* Mg2Cd5S5Se2 (Cm): HSE06 calculated smallest direct gap 2.242 eV, median energy of the optical transitions 6.818 eV
* Na2Au2SeS5 (C2): HSE06 calculated smallest direct gap 2.689 eV
* Hg8Te3Se5 (Cm): B3LYP calculated smallest direct gap 0.716 eV
* HfSnPt2S8 (C2/m): PBEsol calculated smallest direct gap 0.827 eV
* carbon diselenide (Pa-3), under 2 GPa pressure: GW (G0W0 from PBE) calculated smallest direct gap 3.660 eV
* B7Bi3As2Sb2 (R3m): PBEsol calculated smallest direct gap 0.232 eV
* HfSnSe4 (P-3m1), (0001) plane strained biaxially by +2%, remaining dimensions unchanged: GW (G0W0 from PBE) calculated smallest direct gap 1.669 eV
* MgB2GeN4 (I-42m): HSE06 calculated smallest direct gap 4.510 eV, shear modulus (Hill average) 159.0 GPa, Young's modulus (Hill average) 396.5 GPa, elastic constant C11 384.0 GPa, elastic constant C12 191.1 GPa, elastic constant C13 178.6 GPa